Simulation summary

wurtzite GaN (space group #186), pair made of Ga-site B and Ga-site Mg ($\mathrm{B_{Ga}}$–$\mathrm{Mg_{Ga}}$), charge 0, spin 1/2, about C1 symmetry, nucleus: Mg with 4 N at 2.03 to 2.13 Å, part of the defect, 3.81 Å from the atom with the most spin
functional: HSE
remark: the isotropic part lacks core polarization
principal value of A(²⁵Mg) with the lowest magnitude: 0.07 MHz
²⁵Mg HFC principal component A$_{ii}$ (middle in magnitude): 0.08 MHz
²⁵Mg HFC principal component A$_{ii}$ (largest in magnitude): -0.15 MHz

an N vacancy with added H near the interface of SiO2 on GaN(1-100), 0.5 Å into the GaN from interface 1
functional: r²SCAN
remark: one site in one model; the passivant doesn't stay bonded at the defect; includes a wider rearrangement of the stack; its depth differs with its charge; the same calculation in HSE06 missed its lab check
energy of the +4/+2 transition level relative to the valence-band edge of GaN: 0.33 eV

PtAl2 (space group Fm-3m), free-standing 0.49 nm thick (100) film, 3 atomic layers, both faces Al-terminated, 300 K, current along [011]
functional: RPBE on rescaled r²SCAN geometries
remark: not checked against measurements
ballistic conductance per unit width at E − E$_F$ = -0.2 eV: 4.90 G₀/nm
ballistic conductance per unit width at E − E$_F$ = -0.1 eV: 4.91 G₀/nm
ballistic conductance per unit width at E − E$_F$ = +0.1 eV: 4.72 G₀/nm
ballistic conductance per unit width at E − E$_F$ = +0.2 eV: 4.60 G₀/nm

H-precovered InN(0001), reaction site excepted, reaction NH3(g) + Cl* → NH2* + HCl(g) (exchange with a surface group; the molecule's H atom bonds to the surface group's Cl atom, and the rest of the molecule stays on the surface) at a surface In atom, 3/4 ML H, with an H-terminated In neighbour, 1.30 nm² supercell
functional: HSE06-D3(BJ)//r²SCAN+rVV10
remark: not checked against measurements; a lower path may exist; no saddle was found
energy barrier measured from the adsorbed state: 2.69 eV

Al(EtCp)I2 adsorbed on Al-terminated Ni2Al3(10-11)
functional: r²SCAN+rVV10//rev-vdW-DF2
remark: the same calculation in rev-vdW-DF2 missed its lab check; an adsorbate's ring lies on the surface, and has nearly left its metal; some starts fell apart, so it may be short-lived
energy of adsorption (negative = exothermic): -2.86 eV
formation energy (reference phases: Al(s), CH$_4$(g), HI(g), H$_2$(g)): 2.80 eV

Pt (space group #225), surface step with line direction [010] on the (100) plane, unreconstructed monolayer-high step modeled by a (301) vicinal slab with 5.9 Å terraces, at the Pt site having 6 neighbors within a radius of 3.32 Å
functional: GGA-PBEsol
z − z$_{bulk}$ (z along the outward normal of the vicinal surface): -0.21 Å
mean signed deviation of bond lengths from their bulk values: -3.4 %
ε$_d$ − E$_F$ (occupied states only): -2.46 eV

bare anatase TiO2(101), reaction Si2Cl6 → SiCl3* + SiCl3* (dissociative adsorption; SiCl3 = trichlorosilyl), 1.16 nm² cell
functional: transition-state theory on r²SCAN+rVV10
remark: this method missed its lab check on barriers
log10(k$_f$/s⁻¹) at 300 °C starting from the adsorbed pre-reaction complex: 2.1
log10(k$_f$/s⁻¹) at 400 °C starting from the adsorbed pre-reaction complex: 3.7

sulfur interstitial in the subsurface region of NbSi$_2$(10$\bar{1}$2) (Si-terminated), 1.0 × 10¹⁴ S atoms/cm², most stable position down to a depth of 2.15 Å
functional: rev-vdW-DF2
remark: a host atom moved far off its site; metastable, as a structure with a displaced host atom lies over 1 eV lower
S vib. freq. (fixed host, min. of 3 modes): 216 cm-1
intermediate frequency among the three frozen-host vibrational modes of the sulfur atom: 284 cm-1
highest of the three vibrational frequencies of S (host atoms fixed): 439 cm-1